Computed values

When polar orthorhombic (Pca21) ZrO2 with Ga on 12.5% of the cation sites and compensating vacancies on 3.12% of the O sites ((111) film at +2% biaxial strain, one quasi-random Zr28Ga4O62 cell, single domain, axis 1 the long one and 3 along the polarization as counted from fluorite) is calculated with r²SCAN+rVV10 (remark: the polar phase is strongly distorted), the clamped-ion piezoelectric coefficient e33 is 0.36 C/m2, the internal-strain contribution to the piezoelectric constant e33 is -1.25 C/m2 and the elastic stiffness coefficient C33, clamped-ion contribution is 416 GPa.
We ran rev-vdW-DF2 on atomic O adsorbed on bare TiN(111), ending in Ti (surface coverage 1.08 /nm²) and found that its shortest bond from adsorbate O to surface Ti is 1.97 Å.
When a Ga atom (bonded to 4 O; 2.43 Å from the defect) at interstitial H (charge -1; as H on metal; nearest metals Ga at 1.6 Å, Ga at 2.4 Å, Ga at 2.7 Å, Ga at 2.8 Å and Zn at 3.4 Å) in amorphous In-Ga-Zn-O (In:Ga:Zn = 1:2:1) is calculated with LAK on r²SCAN geometries (remark: such values missed their lab check; a learned potential made the glass; usually not the lowest form at this charge), the gallium-71 quadrupolar coupling C_Q is 20.5 MHz.
When a C atom (in C3NiO3; bonded to O and Ni; one of 2 alike) of reacted Ni(CO)4 (split into C3NiO3 (on Ni and Si) and CO (on Ni)) on clean NiSi(010) (Pnma setting, b the shortest axis) (at a coverage of 0.89/nm²) is calculated with r²SCAN ΔSCF on r²SCAN+rVV10 geometries (remark: not checked against measurements; the thin slab distorts; the surface is metastable, as it has a lower form; other products may be lower), the XPS chemical shift of C 1s vs. C bonded to O and Ni in the free Ni(CO)$_{4}$ molecule, corrected by adding the adsorbate-free surface's work function is -3.06 eV, the initial-state part of the C 1s shift (relative to C bonded to O and Ni in gaseous Ni(CO)4, after adding the adsorbate-free surface's work function) is -0.04 eV and the final-state (screening) part of the C 1s shift (relative to C bonded to O and Ni in gaseous Ni(CO)4, after adding the adsorbate-free surface's work function) is -3.02 eV.
When the reaction Mo(CO)6 → Mo(CO)5* + CO (neutral ligand's displacement) on hydroxylated α-cristobalite SiO$_{2}$(101) with 4.9 single silanols per nm² (cell cross-section 1.63 nm² parallel to the surface) is calculated with rev-vdW-DF2//r²SCAN+rVV10 (remark: not checked against measurements), the forward reaction barrier from the adsorbed state is 1.33 eV, the saddle-point energy relative to the separated reactants is 0.90 eV, the E$_{b}$,rev referenced to the adsorbed products is 0.51 eV and the overall reaction barrier, maximum energy rise from any state to a subsequent state, including product desorption is 1.33 eV.
We ran r²SCAN-D4/SMD//B3LYP-D4 with 12 explicit outer waters on the aqueous equilibrium [Al(H2O)6]³⁺ + C5H7O2⁻ ⇌ [Al(C5H7O2)(H2O)4]²⁺ + 2 H2O (ligand, in any protonation state: acetylacetonate) (remark: the same calculation in ωB97M-V/SMD missed its lab check; the method's mean absolute error on like measurements is 1.9 log units) and found that its log K for binding at 25 °C is 14.0.
We ran LAK with a full core hole on r²SCAN geometries on an O atom (neighbours Ga at 1.91 Å (which has 4 O), Zn at 1.97 Å (4 O), Zn at 2.05 Å (5 O), In at 2.63 Å (6 O); 1.75 Å from the defect) at an O vacancy (charge +2; the missing O was bonded to 1 In, 1 Ga and 1 Zn; nearest metals Ga at 1.7 Å, Zn at 2.4 Å, In at 2.9 Å, Zn at 3.1 Å and In at 3.6 Å) in InGaZnO$_{4}$ quenched into the amorphous state at 270 K ps⁻¹ (broadened by 1 eV, energy scale aligned to the experimental peak of ZnO) (remark: such values missed their lab check; a learned potential made the glass; the structure isn't a minimum in HSE06) and found that its O K-edge absorption onset at a cross section of 0.25 Mb is 531.54 eV, its O K-edge XAS centroid (528–548 eV) is 538.25 eV, its O K-edge XAS peak position (1st of 3 peaks) is 532.5 eV, its O K-edge XAS peak position (peak 2 of 3) is 535.1 eV and its E$_{peak}$ (O K-edge absorption, peak 3 of 3) is 541.9 eV.
When CF3 adsorbed on Si(100)-(2×1), with one H on each dimer atom (coverage 0.85 per nm², intact) is calculated with ωB97M-V//r²SCAN+rVV10 (remark: not checked against measurements; at best metastable, as a reacted form is lower in r2SCAN+rVV10; a bond of the surface opens), the adsorption energy E$_{ads}$ (negative = exothermic) is -0.97 eV.
When YIrGe [Pnma] (r2SCAN structure, axes b < a < c) is calculated with r²SCAN + spin-orbit coupling, the average carrier speed at the Fermi level is 4.03 ×10⁵ m/s.
When the aqueous equilibrium [In(H2O)6]³⁺ + C10H12N2O8⁴⁻ ⇌ [In(C10H12N2O8)(H2O)2]⁻ + 4 H2O (ligand, in any protonation state: ethylenediaminetetraacetate) is calculated with PBE0-D3(BJ)/SMD//B3LYP-D4 with no outer waters (remark: the same calculation in ωB97M-V/SMD missed its lab check; the method's mean absolute error on like measurements is 8.8 log units), the log K for binding at 25 °C is 60.0.
When the short-circuited Ir/o-ZrO$_{2}$/Ir heterostructure (polar Pca2_1 phase, all layers (111)-oriented) (6 cation monolayers, single-domain state, abrupt contacts to face-centred cubic Ir strained onto the film, P defined relative to centrosymmetric cubic fluorite) is calculated with TASK on r²SCAN+rVV10 geometries (remark: not checked against measurements), the normal component of the electric field within the film (negative if directed against the polarisation) is 1.4 MV/cm.
We ran RPBE//rev-vdW-DF2 on the surface reaction NH* + O* → OH* + N* on the Al-terminated RuAl(100) surface (remark: not checked against measurements) and found that its ΔE$_{rxn}$ (species adsorbed separately) is 0.12 eV.
We ran r²SCAN on As on Si's site next to a vacancy of C in 4H-SiC [P63mc] (4H polytype, charge +1, on the C site with 4 Si at 1.88 to 1.90 Å and the Si site with 4 C at 1.89 to 1.90 Å) (remark: such values missed their lab check; the frozen core may make Si's shifts 10 to 20% too large) and found that its initial-state Si 2p BE shift vs. the perfect crystal (avg. of 3 atoms, 2.4 Å from defect center) is 0.90 eV and its initial-state Si 2p BE shift vs. the perfect crystal (avg. of 3 atoms, 3.2 Å from defect center) is 0.35 eV.
We ran B2GP-PLYP-D3(BJ)//ωB97X-D3(BJ) on the gas-phase dissociative electron attachment e⁻ + GeCl(OEt) → GeCl⁻ + OEt (remark: not checked against measurements; a structure keeps a stray imaginary mode) and found that its thermochemical threshold E$_{th}$(0 K) is 2.76 eV.
We ran rev-vdW-DF2 on SiBrCl$_{2}$* → SiCl$_{2}$* + Br* on the Si-terminated C54-TiSi$_{2}$(111) surface (remark: this method missed its lab check) and found that its E$_{TS}$ − E$_{IS}$, with the adsorbed reactant as initial state is 0.12 eV.
When the reaction Mo(CO)6 → Mo(CO)5* + CO at a full inhibitor layer of (dimethylamino)dimethyl(octyl)silane (bound by SiMe2(nOct)(NMe2) + H* → SiC10H23* + C2H7N; 2.7 per nm²), less one molecule per cell, on amorphous Al$_{2}$O$_{3}$ with 7.2×10¹⁴ OH/cm² (cell footprint 1.11 nm²) is calculated with r²SCAN+rVV10 (remark: not checked against measurements; one patch of a glass that a learned potential made; the separated products may be too high; the slab has a lower form), the ΔE$_{rxn}$ (separated reactants → separated products) is 0.89 eV.
We ran binary-encounter-Bethe (BEB) theory on Hartree-Fock orbitals with an ωB97M-V threshold on gaseous MoCl3(PMe3) (name: trichloro(trimethylphosphine)molybdenum) (remark: not checked against measurements; Hartree-Fock's electronic state may differ from DFT's; a ground state's spin is unsure) and found that its electron-impact ionization rate constant (Maxwellian EEDF, T$_{e}$ = 2 eV) is 6.8e-16 m³/s, its electron-impact ionization rate constant (Maxwellian EEDF, T$_{e}$ = 3 eV) is 5.1e-15 m³/s, its electron-impact ionization rate constant (Maxwellian EEDF, T$_{e}$ = 5 eV) is 3.3e-14 m³/s and its electron-impact ionization rate constant (Maxwellian EEDF, T$_{e}$ = 10 eV) is 1.8e-13 m³/s.
When an O atom (bonded to 2 Ga and 1 Zn; 3.33 Å from the defect) at an O vacancy holding one H (charge +1; as H on metal; the missing O was bonded to 1 Ga and 3 Zn; nearest metals Zn at 1.7 Å, Zn at 1.8 Å, Zn at 2.6 Å, Ga at 3.2 Å and Ga at 3.2 Å) in amorphous Ga-Zn oxide (Ga:Zn = 1:1) is calculated with r²SCAN (remark: not checked against measurements; a learned potential made the glass; includes a lasting rearrangement of the glass; without the cell's charged background, about 0.2 eV higher per unit of positive charge; with the core hole its sign may differ), the O 1s XPS binding energy shift (initial-state approximation) referenced to the mean of all O sites in the defect-free film is 0.34 eV and the initial-state O 1s core-level shift (CLS) from the same atom's binding energy in the pristine structure is 0.32 eV.
When an In atom (bonded to 5 O; 3.63 Å from the defect) at an O vacancy holding one H (charge +1; as H on metal; the missing O was bonded to 3 In; nearest metals In at 2.1 Å, In at 2.2 Å, In at 2.3 Å, In at 3.5 Å and In at 3.8 Å) in amorphous In-Ga-Zn-O (In:Ga:Zn = 10:1:1) is calculated with LAK on r²SCAN geometries (remark: such values missed their lab check, which had only other elements; a learned potential made the glass), the C_Q (e²qQ/h) of ¹¹⁵In is -142 MHz.
We ran B3LYP-D4/C-PCM on the second transition state in the aqueous cleavage of the Si-Si bond of Si(OH)3-SiH3 (a cluster model of silicon) by HO2⁻ (keeping its O-O bond) (3 further explicit waters, etchant at 1 mol/L, associative path; at this point: Si-Si breaks) and found that its distance between the central Si and the leaving Si is 3.162 Å and its unsigned wavenumber of the imaginary mode is 118 cm^-1.
When an In atom (neighbours O at 2.13, 2.13, 2.17, 2.17 and 2.21 Å; nearest metal Ga at 3.00 Å; 2.38 Å from the defect) at an O vacancy (charge +1; the missing O was bonded to 2 In and 2 Zn; nearest metals Zn at 1.9 Å, Zn at 2.0 Å, In at 2.4 Å, In at 2.5 Å and Ga at 3.3 Å) in amorphous In-Ga-Zn-O (In:Ga:Zn = 2:1:1) is calculated with HSE06 on r²SCAN geometries (remark: not checked against measurements; a learned potential made the glass; it may ionize in a larger cell; this method's Ga and In couplings were 30 to 70% too small in two measured radicals; the isotropic part lacks core polarization; this form is never the stable one in HSE06), the ¹¹⁵In Fermi contact hyperfine coupling is 519 MHz, the smallest-magnitude principal value of the ¹¹⁵In hyperfine tensor is 502 MHz, the ¹¹⁵In hyperfine coupling tensor principal component (intermediate in magnitude) is 504 MHz and the ¹¹⁵In hyperfine coupling tensor principal component (largest in magnitude) is 551 MHz.
We ran HSE06 on r²SCAN+rVV10 geometries on an anatase TiO$_{2}$ supercell of 8 formula units with 2 V substituting for Ti and 2 N for O (energetically preferred among sampled configurations, mechanically free, P21 structure) (remark: not checked against measurements) and found that its theoretical bandgap is 2.47 eV.
When the aqueous conversion of [CoCl3(H2O)3]⁻ (distorted octahedral, quartet) to [CoCl3(H2O)2]⁻ (trigonal bipyramidal, quartet) (water in the balanced reaction taken as liquid) is calculated with PBE0-D3(BJ)/SMD//B3LYP-D4 with no outer waters (remark: not checked against measurements), the standard ΔG at 25 °C is -6.0 kJ mol⁻¹.
We ran DD-r²SCAN on an iron interstitial defect ($\mathrm{Fe_{i}}$) in beta-silicon nitride [P6$_{3}$/m] (total magnetization (μB): 2 for q = -2, 1 for q = -3) (remark: the same atoms are lower as another defect; may be a broken-symmetry spin state; the carrier changes its orbital on the way; from an extrapolated curve; such barriers missed their lab check, and real ones can be far lower) and found that its classical electron capture barrier at charge -2 from the configuration coordinate diagram is 0.04 eV.
When the gas-phase reaction CH3Br → CH3 + Br is calculated with a collision-limit estimate on ωB97M(2)//PBE0-D3(BJ) with Lindemann falloff (remark: not checked against measurements), the log10 of the upper limit to the rate constant in s⁻¹ at 300 °C in 100 Pa of N$_{2}$ is -14.2.
When the reaction Co(CH2CHCH)(CO)3* → Co(CO)3* + CH2CHCH* on Si-terminated CoSi2(111) is calculated with RPBE//rev-vdW-DF2 (remark: further bonds break past the saddle), the E$_{TS}$ − E$_{IS}$, with the adsorbed reactant as initial state is 0.38 eV.
When rutile TiO2 with 2 P for Ti and 2 N for O in 8 formula units (lowest arrangement found, stress-free, space group C2, the ideal rutile cell's axes a ≤ b) is calculated with GGA-PBEsol (remark: the same calculation in PBEsol on the r2SCAN+rVV10 structure missed its lab check; the rutile cell is partly reconstructed), the aa component of the electronic dielectric tensor is 5.47, the high-frequency dielectric constant along b is 5.47 and the optical dielectric constant along the c axis is 7.08.
We ran rev-vdW-DF2//r²SCAN+rVV10 on the etch step *ReF2 + *F → ReF3(g) (the Re is an adatom, and takes F from the terrace) on Re(0001) with a terrace F coverage of 3.8 nm⁻² (simulation cell with a 1.05 nm² cross-section parallel to the surface) (remark: not checked against measurements; a structure isn't fully relaxed; the open-shell product is less sure) and found that its energy change on desorption of the gaseous product is 4.78 eV.
We ran ωB97M-V//ωB97X-D3(BJ) on electron-impact production of F⁺ from gaseous SiF with neutral Si and 2 free electrons in the final state (remark: not checked against measurements) and found that its thermochemical threshold E$_{th}$(0 K) is 23.56 eV.
We ran r²SCAN + transition-state theory with a kT/h prefactor on a silicon dangling bond back-bonded to three silicon atoms near the interface of Al$_{2}$O$_{3}$ with Si(001) (0.9 Å into the Si from interface 1, the upper (001) face of Si against Al2O3, total charge 0, reaction: Si-H + H′2 → Si-H′ + HH′) (remark: one path at one site in one model; more than one step, with one saddle converged; the same calculation in HSE06 missed its lab check) and found that its log₁₀ of the forward reaction rate (s⁻¹) including zero-point energy at 125 °C is -6.9, its log₁₀ of the forward reaction rate (s⁻¹) including zero-point energy at 400 °C is 1.4, its log10 of the ZPE-corrected reverse rate constant in s⁻¹ at 125 °C is -7.0 and its log10 of the ZPE-corrected reverse rate constant in s⁻¹ at 400 °C is 1.4.
When randomly distributed substitutional Al on Mo sites in Mo$_{2}$N (dimolybdenum nitride) [I4$_{1}$/amd] (9% of Mo sites, equivalent to 6.2 per 100 total lattice sites) is calculated with r²SCAN on PBEsol geometries (remark: the perfect host distorts too; even the perfect host changes shape in PBEsol, so it may not keep this structure), the density of states at the Fermi level is 0.50 states/(eV atom).
We ran a mean-field microkinetic model on optB88-vdW//rev-vdW-DF2 (worse than guessing on published processes) on Ir growth on Ir(111) by thermal ALD with alternating pulses of Ir(acac)3 and N$_{2}$O (doses: 10 Pa for 2 s then 100 Pa for 10 s, with 5 s purges, acac: acetylacetonate) (remark: this model missed its lab check; the model has no sink for the precursor's carbon, so any that stays limits growth; etching; that may be false, as this functional puts deposition too far uphill; the outcome rests on a by-product's vapour pressure, which is very unsure; etching may be this functional's error) and found that its net Ir growth per cycle at 400 °C is -1.3 atoms/nm².